Calculated properties

Within rev-vdW-DF2, Se3Sn2 (space group P-3m1, #164) is found to have a N(E) within ~0.2 eV of E_F of 0.391 states/eV per atom.
Within v2-sregTM, the (110) surface of Ti2W (space group I4/mmm) (13.5 Å film) is found to have a work function φ of 4.68 eV.
GeH3Rb (space group P21/m, #11) was studied in HSE06, where its volume per atom equals 19.5 Å3/atom.
Within r2SCAN, the (0 1 0) surface of ordered Ga0.5Al0.5As0.5Sb0.5 (space group Pmm2, #25) (slab thickness = 6.3 Å) is found to have a surface energy per unit area of 0.71 J/m2.
Within OFR2, a neutral Ag-site vacancy (site 3 of 6) in Ag15BiIn4 (space group P4/mmm, #123) (supercell size: 40 atoms) is found to have a N(E) within ~0.4 eV of E_F of 0.322 states/eV per atom.
Within r2SCAN, the (100) surface of RhAs (space group Pnma) (11.2 Å film) is found to have a N(E) within ~0.2 eV of E_F of 0.608 states/eV per atom.
The (1 1 0) surface of NaO (space group Cmce, #64) (slab thickness = 8.6 Å) was studied in r2SCAN+D3(BJ)-ATM, where its calculated band gap E_g equals 2.54 eV.
Within HSE06, Zn substituting for Bi (site 2 of 2) in Bi4GeSe7 (space group P-3m1, #164) (on 1 of 12 sublattice sites) (remark: doubtful: it includes the strain energy of another functional's geometry) is found to have a substitution energy of 0.58 eV.
Within HSE06+D3, PtS8TiZr2 (space group P2/m, #10) is found to have a mean interatomic distance between zirconium and its 6 nearest neighbouring atoms of 2.534 angstrom.
Co3Mo2Pt4 (space group C2/m, #12) was studied in PET-OMat-S (machine-learned potential), where its Θ_D (elastic) equals 363.9 K.
MgAlInSnO6 (space group R3) was studied in PBEsol, where its volume per atom equals 11.0 Å3/atom.
Neutral antisite In on the Zn sublattice in InLa2Zn (space group P4/mmm, #123) (supercell size: 32 atoms) was studied in r2SCAN, where its mean radial displacement of the defect's first coordination shell (positive outward) equals 0.093 angstrom and its maximum host-atom displacement Δr_max equals 0.094 angstrom.
Within PBEsol, the (11-20) surface of CdGa2HfO6 (space group P-3m1, #164) (slab thickness = 6.8 Å) is found to have a surface energy per unit area of 0.88 J/m2.
Al substituting for In (site 1 of 2) in Br3CsIn (space group R-3, #148) (on 1 of 6 sublattice sites) was studied in PBEsol, where its substitution energy equals -0.93 eV.
Within r2SCAN, Cr2ILiO6 (space group R3, #146) is found to have a magnetic moment of 0.60 μB/atom.
Within PET-MAD-S 1.6+D3(BJ) (machine-learned potential), Br5InNa4 (space group I4/m, #87) is found to have a volume per atom of 27.7 Å3/atom.